Compound; System; Theory; Remark; Result
amorphous Al2O3 surface with an OH density of 7.2 nm⁻²; "reaction O-H* + MoF6 → O-MoF5* + HF at a full inhibitor layer of butylphosphonic acid (bound by BuPO3H2 + OH* → PC4H10O3* + H2O; 5.4 per nm²), less one molecule per cell,, 1.11 nm² supercell"; HSE06-D3(BJ)//r2SCAN+rVV10; "not checked against measurements; one patch of a glass that a learned potential made; the reference layer relaxed to a lower form; the slab has a lower form"; "transition-state energy referenced to the reactants at infinite separation 0.41 eV; energy barrier with respect to the adsorbed state 1.31 eV; ΔE_TS = E_TS(with inhibitor) − E_TS(without inhibitor), best site on each surface 1.67 eV; reaction energy before product desorption, relative to the separated reactants -0.74 eV; reaction energy from the separated reactants to the separated products -0.40 eV"
amorphous SiO2 surface with an OH density of 4.1 nm⁻²; "reaction O-H* + MoCp2H2 → O-MoH(C5H5)2* + H2 (MoCp2H2 = bis(cyclopentadienyl)dihydridomolybdenum) at a full inhibitor layer of (dimethylamino)trimethylsilane (bound by SiMe3(NMe2) + H* → SiC3H9* + C2H7N; 2.8 per nm²), less one molecule per cell,, 1.45 nm² supercell"; HSE06-D3(BJ)//r2SCAN+rVV10; "not checked against measurements; a spectator ligand has slipped on or left its metal; one patch of a glass that a learned potential made; the slab has a lower form"; "transition-state energy referenced to the reactants at infinite separation 1.88 eV; energy barrier with respect to the adsorbed state 2.69 eV; ΔE_TS = E_TS(with inhibitor) − E_TS(without inhibitor), best site on each surface 1.63 eV"
amorphous Si3N4 with 4.3 NH2 and 4.3 NH per nm²; "reaction [C4H10O3Si]H* + HfCp(NMe2)3 → [C4H10O3Si]Hf(C5H5)(NMe2)2* + HNMe2 (HfCp(NMe2)3 = (cyclopentadienyl)tris(dimethylamido)hafnium) at a full inhibitor layer of butyltrihydroxysilane (bound by Si(nBu)(OH)3 + NH2* → SiC4H11O3* + NH3; 3.4 per nm²), 1.16 nm² cell"; r2SCAN+rVV10; "not checked against measurements; an unconfirmed saddle; its edge-sharing tetrahedra may be unusually reactive; one patch of a glass that a learned potential made; the slab has a lower form"; "transition-state energy referenced to the reactants at infinite separation -0.13 eV; energy barrier with respect to the adsorbed state 0.60 eV"
clean W(110); "reaction Mo(NtBu)2(NMe2)2 → Mo(NtBu)(NMe2)2* + NtBu* (Mo(NtBu)2(NMe2)2 = bis(tert-butylimido)bis(dimethylamido)molybdenum) at a full inhibitor layer of pyridine (bound by pyridine → C5H4N* + ½ H2; 4.7 per nm²), 1.48 nm² supercell"; rev-vdW-DF2//r2SCAN+rVV10; "not checked against measurements; a surface atom is drawn up, over an unknown barrier; from a constrained structure, not a true saddle"; "transition-state energy referenced to the reactants at infinite separation 5.58 eV; energy barrier with respect to the adsorbed state 6.20 eV; ΔE_TS = E_TS(with inhibitor) − E_TS(without inhibitor), best site on each surface 10.03 eV"
hydroxylated monoclinic ZrO2 (-111) surface with a bridging OH density of 4.5 nm⁻²; "reaction O-H* + MoO2Cl2 → O-MoO2Cl* + HCl at a full inhibitor layer of ethanol (bound by EtOH + OH* → C2H5O* + H2O; 4.5 per nm²), less one molecule per cell,, 1.33 nm² supercell"; rev-vdW-DF2//r2SCAN+rVV10; "not checked against measurements; a higher saddle may lie on the way; an unconfirmed saddle"; "transition-state energy referenced to the reactants at infinite separation -1.40 eV; energy barrier with respect to the adsorbed state 0.29 eV; ΔE_TS = E_TS(with inhibitor) − E_TS(without inhibitor), best site on each surface 0.31 eV"
amorphous HfO2 surface with an OH density of 6.7 nm⁻²; "reaction O-H* + HfCl4 → O-HfCl3* + HCl at a full inhibitor layer of 2,2,6,6-tetramethyl-3,5-heptanedione (enol) (bound by Hthd + OH* → C11H19O2* + H2O; 1.7 per nm²), 1.19 nm² supercell"; HSE06-D3(BJ)//r2SCAN+rVV10; "not checked against measurements; a surface atom is drawn up, over an unknown barrier; an unconfirmed saddle; one patch of a glass that a learned potential made"; "transition-state energy referenced to the reactants at infinite separation 0.43 eV; energy barrier with respect to the adsorbed state 1.03 eV; ΔE_TS = E_TS(with inhibitor) − E_TS(without inhibitor), best site on each surface 2.20 eV"
amorphous silicon oxycarbide with 9% C and no H (modelled as Si42C10O64); reaction Si-C + H2 → Si-H + H-C of one molecule with one Si-C bond, at one 1.89 Å bond picked as typical, with the attacked Si bonded to 3 O and 1 C, and the leaving C to 4 Si at angles of 107°, 114° and 117° to the bond; r2SCAN on r2SCAN+rVV10 geometries; "barely checked against measurements; the glass is a bond-switching model; other bonds change too; probably about 0.2 eV too low, to judge by coupled cluster on molecules"; "energy of the activated complex relative to the free gas and the bare glass 3.22 eV; activation barrier ΔE‡ referenced to the molecule's most stable precursor state at the bond 3.26 eV"
clean Mo(110); "reaction Mo(PhEt)2 → C16H19Mo* + H* (by C-H scission; Mo(PhEt)2 = bis(ethylbenzene)molybdenum) at a full inhibitor layer of butanal (bound by butanal → C4H7O* + ½ H2; 5.9 per nm²), 1.54 nm² supercell"; r2SCAN+rVV10; "not checked against measurements; an unconfirmed saddle"; "transition-state energy referenced to the reactants at infinite separation 2.35 eV; energy barrier with respect to the adsorbed state 3.02 eV; ΔE_TS = E_TS(with inhibitor) − E_TS(without inhibitor), best site on each surface 5.88 eV"
a-SiO2 (1 OH per 6 Si, Si36O75H6 supercell); reaction Si-O + HCl → Si-Cl + H-O of one molecule with one Si-O bond, one representative site, d(Si–O) = 1.59 Å, ∠Si–O–Si = 172°, attacked Si bound to 4 O, leaving O to 2 Si; r2SCAN on r2SCAN+rVV10 geometries; "barely checked against measurements; the glass is a bond-switching model; probably about 0.2 eV too low, to judge by coupled cluster on molecules; the attacked bond doesn't fully break"; "energy of the activated complex relative to the free gas and the bare glass 1.85 eV; activation barrier ΔE‡ referenced to the molecule's most stable precursor state at the bond 1.44 eV"
clean Ru(0001); reaction HBpin → B(pin)* + H* (HBpin = pinacolborane), 1.01 nm² supercell; r2SCAN+rVV10; "this method missed its lab check on barriers; a higher saddle may lie on the way"; "transition-state energy referenced to the reactants at infinite separation -1.98 eV; largest barrier from any local minimum along the path 0.06 eV"
clean Pt(111); "reaction Ru(tmm)(CO)3 → C7H5O3Ru* + H* (by C-H scission; Ru(tmm)(CO)3 = tricarbonyl(trimethylenemethane)ruthenium) at a full inhibitor layer of trimethoxy(propyl)silane (bound by Si(nPr)(OMe)3 → SiC6H15O3* + ½ H2; 1.8 per nm²), 1.67 nm² supercell"; rev-vdW-DF2//r2SCAN+rVV10; "not checked against measurements; an unconfirmed saddle"; "transition-state energy referenced to the reactants at infinite separation 1.23 eV; energy barrier with respect to the adsorbed state 1.68 eV; ΔE_TS = E_TS(with inhibitor) − E_TS(without inhibitor), best site on each surface 3.55 eV"
Si40O70 model of amorphous SiOₓ with x = 1.75; reaction Si-O + HF → Si-F + H-O of one molecule with one Si-O bond, on average for 3 bonds taken as representative; r2SCAN+rVV10; "barely checked against measurements; the glass is a bond-switching model; probably about 0.2 eV too low, to judge by coupled cluster on molecules; at some sites the attacked bond doesn't fully break; at some sites a higher saddle may lie on the way"; "energy of the activated complex relative to the free gas and the bare glass 0.99 eV; activation barrier ΔE‡ referenced to the molecule's most stable precursor state at the bond 1.46 eV"